Q: What does HSE06 give for triclinic MnIn16GeAs6Se36 (P1)?
A: The calculated band gap is 1.20 eV.

Task: estimate the r2SCAN result for monoclinic RhAuSn2 (C2/m).
Answer: volumetric mass density 10.85 g cm⁻³, energy above the convex hull of competing phases -31 meV atom⁻¹, cohesive energy of the solid 4.19 eV per atom and Fermi-level density of states 0.37 per eV per atom

Q: What does r2SCAN give for orthorhombic Sr2Ca4Bi2MgSiO6 (Cmcm)?
A: The modulus of rigidity is 37 GPa and the Young modulus is 92 GPa.

Q: What does r2SCAN give for orthorhombic Ir2Si(001) (Pnma)?
A: The E_surf is 2.16 J/m².

Q: What does r²SCAN+rVV10 give for ScSeS (Pnma)?
A: The heat of formation is -1.48 eV per atom.

Q: What does r2SCAN give for tetragonal ordered HfZnGe0.5Si0.5 (I4mm)?
A: The bulk modulus is 127 GPa.

Q: What does r²SCAN+rVV10 give for half-Heusler ZrNiGe (F-43m)?
A: The heat of formation is -0.87 eV per atom.

Task: estimate the r2SCAN result for monoclinic Y11HfGe6Se6(10-2) (C2) (remark: on (10−2), next to Ge and Hf).
Answer: DFT-r2SCAN reaction barrier for H2 dissociation starting from the free molecule and clean surface 0.12 eV, DFT-r2SCAN reaction barrier for H2 dissociation from the adsorbed molecular precursor 0.46 eV and ETS(H2 dissociation, r²SCAN) 0.12 eV